HSE06 run on ceria (ceric oxide) (Fm-3m, No. 225), substitutional rhodium impurity at the cerium site (remark: less sure for a partly filled d or f shell; r2SCAN misplaces the host's 4f levels; the host's gap may be too narrow) finished: ε(0/1−) − Ev = 1.90 eV, Ec − ε(0/1−) = 1.73 eV, ε(1−/2−) − Ev = 2.28 eV, Ec − ε(1−/2−) = 1.35 eV, ε(2−/3−) − Ev = 2.91 eV, Ec − ε(2−/3−) = 0.71 eV
HSE06 run on germanium, substitutional palladium dopant, most stable configuration of each charge state (remark: the spin is unsure) finished: ε(0/1−) − Ev = 0.46 eV, pressure derivative of the (0/-1) level position above the valence-band maximum = 8 meV/GPa, d[EC − ε(0/-1)]/dP = 43 meV/GPa
HSE06 run on zinc-blende boron monoarsenide, arsenic on the boron site paired with a substitutional beryllium impurity at the boron site, most stable configuration of each charge state (remark: not checked against measurements) finished: ε(0/1−) − Ev = 1.63 eV, pressure derivative of the (0/-1) level position above the valence-band maximum = 2 meV/GPa, d[EC − ε(0/-1)]/dP = -9 meV/GPa
r²SCAN run on bixbyite diindium trioxide, substitutional titanium impurity at the indium site paired with an indium-site vacancy, In sites: CN = 6 to O, d_avg = 2.18 Å, and CN = 6 to O, d_avg = 2.19 Å, M = 2 μB (q = +2), 1 μB (q = +1) (remark: the same atoms are lower as another defect; one charge would lose its carrier to a band; this method missed its lab check) finished: ε(2+/1+) − Ev = -0.03 eV, Ec − ε(2+/1+) = 1.70 eV
r²SCAN run on cubic scandium sesquioxide (Ia-3, No. 206), substitutional nitrogen impurity at the oxygen site paired with a substitutional zirconium impurity at the scandium site, most stable configuration of each charge state (remark: its two charges lie on unlike sites or axes; one charge would lose its carrier to a band; not checked against measurements) finished: ε(0/2−) − Ev = 4.63 eV, pressure derivative of the (0/-2) level position above the valence-band maximum = 19 meV/GPa, d[EC − ε(0/-2)]/dP = -10 meV/GPa
r²SCAN run on monoclinic hafnium(IV) oxide (P21/c, No. 14), substitutional sulfur impurity at the oxygen site paired with a substitutional tantalum impurity at the hafnium site, most stable configuration of each charge state (remark: its two charges lie on unlike sites or axes; not checked against measurements) finished: ε(1+/0) − Ev = 3.62 eV, pressure derivative of the (+1/0) level position above the valence-band maximum = 15 meV/GPa, d[EC − ε(+1/0)]/dP = -10 meV/GPa
HSE06 run on Pt interstitial inside the layer of free-standing monolayer 2H-MoTe2 (remark: the defect holds the carrier little better than the perfect sheet does; such values missed their lab check) finished: ε(1−/2−) − Ev = 1.73 eV, Ec − ε(1−/2−) = -0.17 eV, (-1/-2) charge transition level relative to the vacuum level = -3.48 eV
HSE06 run on zinc-blende boron monophosphide, argon at an interstitial site (remark: the carriers may be the host's own; a lower state may be missing; this method missed its lab check) finished: ε(1+/0) − Ev = 0.72 eV, Ec − ε(1+/0) = 1.25 eV
HSE06 run on magnesium monoxide, substitutional niobium impurity at the magnesium site, μ_tot(q = +2) = 1 μB, μ_tot(q = +1) = 2 μB finished: ε(2+/1+) − Ev = 3.64 eV, Ec − ε(2+/1+) = 2.90 eV
DD-RSH-CAM run on rhombohedral perovskite lanthanum aluminium oxide, substitutional beryllium impurity at the lanthanum site (remark: r2SCAN misplaces the host's 4f levels; a charge may not be stable; the carriers may be the host's own; the host's gap may be too wide; this method missed its lab check) finished: ε(1+/0) − Ev = 1.29 eV, Ec − ε(1+/0) = 5.12 eV
DD-r2SCAN run on hexagonal lanthanum sesquioxide (P-3m1, No. 164), substitutional zirconium impurity at the lanthanum site paired with an oxygen-site vacancy, most stable configuration of each charge state (remark: not checked against measurements) finished: ε(3+/2+) − Ev = 4.37 eV, pressure derivative of the (+3/+2) level position above the valence-band maximum = -29 meV/GPa, d[EC − ε(+3/+2)]/dP = 32 meV/GPa
G0W0 from r2SCAN + r2SCAN relaxation energies run on silicon carbodiimide nitride (Aea2, No. 41), substitutional indium impurity at the carbon site (remark: the carriers may be the host's own; a charge may not be stable; the host's gap may be too narrow; not converged with the cell's size; not checked against measurements) finished: ε(1−/2−) − Ev = 4.96 eV
HSE06 run on ferroelectric lithium metaniobate (R3c, No. 161), substitutional barium impurity at the niobium site (remark: the host's gap is unsure) finished: ε(3+/1+) − Ev = 1.68 eV, Ec − ε(3+/1+) = 3.45 eV, ε(1+/1−) − Ev = 1.93 eV, Ec − ε(1+/1−) = 3.20 eV, ε(1−/3−) − Ev = 2.33 eV, Ec − ε(1−/3−) = 2.80 eV
r2SCAN with HSE06 band edges + a polaron self-interaction correction run on ordered Ga0.25Al0.75P (P-43m, No. 215), substitutional hafnium impurity at the gallium site, atomically ordered alloy (remark: spin-orbit coupling matters here, and is left out; less sure for a partly filled d or f shell; this method missed its lab check) finished: ε(1+/0) − Ev = 1.86 eV, Ec − ε(1+/0) = 0.45 eV
r²SCAN run on cassiterite (tin(IV) oxide), substitutional calcium impurity at the tin site, μ_tot(q = +1) = 3 μB, μ_tot(q = 0) = 2 μB (remark: the spin is unsure; one charge would lose its carrier to a band; this method missed its lab check) finished: ε(1+/0) − Ev = -0.30 eV, Ec − ε(1+/0) = 2.08 eV
DD-r2SCAN run on InGaZnO4 (P2/m), Ga on Zn's site next to a vacancy of In, with its cations ordered, on the In site with 6 O neighbours at a mean 2.19 Å, net spin 2 μB at charge 0 and 1 μB at charge -1 (remark: one charge is never the lowest (negative U); the same atoms are lower as another defect) finished: ε(0/1−) − Ev = 1.44 eV, Ec − ε(0/1−) = 2.64 eV
HSE06 run on gallium monophosphide, substitutional tellurium impurity at the phosphorus site paired with a gallium-site vacancy, most stable configuration of each charge state (remark: the spin is unsure; not checked against measurements) finished: ε(0/1−) − Ev = 0.56 eV, pressure derivative of the (0/-1) level position above the valence-band maximum = -19 meV/GPa, d[EC − ε(0/-1)]/dP = -1 meV/GPa
HISS run on aluminium nitride, aluminum-site vacancy paired with a nitrogen-site vacancy, μ_tot(q = 0) = 0 μB, μ_tot(q = -1) = 1 μB (remark: this method missed its lab check) finished: ε(0/1−) − Ev = 2.91 eV, Ec − ε(0/1−) = 3.71 eV
HSE06 run on anatase TiO2 (I41/amd), vacancy of Ti, net spin 1 μB at charge -1 and 0 μB at charge -2, in a metastable form at charge -1 (remark: one charge is never the lowest (negative U)) finished: ε(1−/2−) − Ev = 1.85 eV, Ec − ε(1−/2−) = 1.82 eV
HSE06 run on ordered In0.75Al0.25As (P-43m, No. 215), substitutional bismuth impurity at the indium site, atomically ordered alloy (remark: spin-orbit coupling matters here, and is left out; a charge may not be stable) finished: ε(2+/1+) − Ev = 0.29 eV, Ec − ε(2+/1+) = 0.74 eV
DD-RSH-CAM run on ordered In0.25Al0.75P (P-43m, No. 215), tantalum at an interstitial site, atomically ordered alloy (remark: a lower state may be missing; spin-orbit coupling matters here, and is left out; less sure for a partly filled d or f shell; this method missed its lab check) finished: ε(2+/1+) − Ev = 1.38 eV, Ec − ε(2+/1+) = 1.17 eV, ε(1+/0) − Ev = 1.90 eV, Ec − ε(1+/0) = 0.65 eV, ε(0/1−) − Ev = 2.39 eV, Ec − ε(0/1−) = 0.16 eV
r2SCAN+rVV10 with spin–orbit coupling run on an adatom of Cr on free-standing monolayer phosphorene (remark: depends on the cell's size; the same atoms are lower as another defect; such values missed their lab check) finished: ε(0/1−) − Ev = 1.24 eV, Ec − ε(0/1−) = -0.21 eV, (0/-1) charge transition level relative to the vacuum level = -3.95 eV
dielectric-dependent range-separated hybrid r2SCAN run on substitutional Si on the S site in freestanding 1T-ZrS2 monolayer (remark: one charge is never the lowest in HSE06 (negative U); a charge is only barely stable; such values missed their lab check) finished: ε(1−/2−) − Ev = 2.31 eV, Ec − ε(1−/2−) = 0.55 eV, (-1/-2) charge transition level relative to the vacuum level = -5.20 eV
r2SCAN with HSE06 band edges run on rhombohedral barium metatitanate, substitutional calcium impurity at the barium site (remark: the carriers may be the host's own; a charge may not be stable; the host's gap is unsure; the carriers probably lie mostly on the host's atoms) finished: ε(2+/0) − Ev = 0.61 eV, Ec − ε(2+/0) = 3.35 eV
r²SCAN run on cubic yttrium sesquioxide (Ia-3, No. 206), substitutional zirconium impurity at the yttrium site paired with interstitial oxygen, most stable configuration of each charge state (remark: not checked against measurements) finished: ε(1+/1−) − Ev = 0.98 eV, pressure derivative of the (+1/-1) level position above the valence-band maximum = 1 meV/GPa, d[EC − ε(+1/-1)]/dP = 27 meV/GPa
HSE06 run on α-aluminum(III) oxide (R-3c, No. 167), substitutional gallium impurity at the aluminum site paired with hydrogen at an interstitial site, μ_tot(q = -1) = 0 μB, μ_tot(q = -2) = 1 μB finished: ε(1−/2−) − Ev = 7.85 eV, Ec − ε(1−/2−) = 0.27 eV
r²SCAN run on Si2N2O (Cmc21), C on N's site next to P on Si's site, in its lowest form at each charge (remark: the pair may not be bound; not checked against measurements) finished: ε(0/2−) − Ev = 4.93 eV, pressure derivative of the (0/-2) level position above the valence-band maximum = 54 meV/GPa, d[EC − ε(0/-2)]/dP = 13 meV/GPa
dielectric-dependent range-separated hybrid r2SCAN run on interstitial atom of B sitting inside the free-standing InSe monolayer (remark: the defect holds the carrier little better than the perfect sheet does; such values missed their lab check) finished: ε(2+/1+) − Ev = 0.02 eV, Ec − ε(2+/1+) = 3.16 eV, (+2/+1) charge transition level relative to the vacuum level = -6.93 eV
DD-RSH-CAM run on ordered Mg0.25Zn0.75Se (P-43m, No. 215), substitutional beryllium impurity at the magnesium site, atomically ordered alloy (remark: a charge may not be stable) finished: ε(2+/0) − Ev = 0.07 eV, Ec − ε(2+/0) = 3.30 eV
HSE06 run on cadmium(II) telluride, substitutional lead impurity at the cadmium site, μ_tot(q = +2) = 0 μB, μ_tot(q = +1) = 1 μB finished: ε(2+/1+) − Ev = 0.07 eV, Ec − ε(2+/1+) = 1.45 eV
HSE06 run on single F atom adsorbed on a free-standing 2H-MoS2 monolayer at +2% biaxial strain (remark: such values missed their lab check) finished: ε(1+/0) − Ev = 0.88 eV, Ec − ε(1+/0) = 0.87 eV, (+1/0) charge transition level relative to the vacuum level = -5.40 eV, ε(0/1−) − Ev = 1.39 eV, Ec − ε(0/1−) = 0.37 eV, (0/-1) charge transition level relative to the vacuum level = -4.89 eV
DD-r2SCAN run on gallium monoarsenide, substitutional copper impurity at the gallium site paired with hydrogen at an interstitial site, μ_tot(q = 0) = 1 μB, μ_tot(q = -1) = 0 μB finished: ε(0/1−) − Ev = 0.25 eV, Ec − ε(0/1−) = 1.09 eV